1. orthorhombic NaZnN in No. 67: DFT (r2SCAN) net spin moment 0.0 μ_B/atom
2. tetragonal LaFeAs$_2$ in No. 129: DFT (r2SCAN) net spin moment 0.8 μ_B/atom
3. tetragonal Eu$_2$NiO$_4$ in No. 139: r2SCAN+rVV10 (remark: the magnetic order is undecided) net spin moment 2.0 μ_B/atom
4. Tl2CuBeF6 in Cmcm: DFT (r2SCAN) net spin moment 0.1 μ_B/atom
5. triclinic Tl$_2$Hg$_3$Se$_3$S in No. 2: r2SCAN+rVV10 net spin moment 0.0 μ_B/atom
6. hexagonal VAs in No. 194: DFT (PBEsol) net spin moment 0.0 μ_B/atom
7. tetragonal KBaFeH$_7$ in No. 113: DFT (r2SCAN) net spin moment 0.0 μ_B/atom
8. Ruddlesden-Popper Eu$_2$TiO$_4$: DFT (r2SCAN) net spin moment 2.0 μ_B/atom
9. CdFeF4 in Cmmm: r2SCAN+U net spin moment 0.0 μ_B/atom
10. Mn2CoNi2 in I4/mmm: DFT (r2SCAN) net spin moment 2.0 μ_B/atom
11. BaSr3SbI5 in Cm: r2SCAN+D3 net spin moment 0.0 μ_B/atom
12. cubic Fe$_6$ZnAs in No. 225: DFT (r2SCAN) net spin moment 2.0 μ_B/atom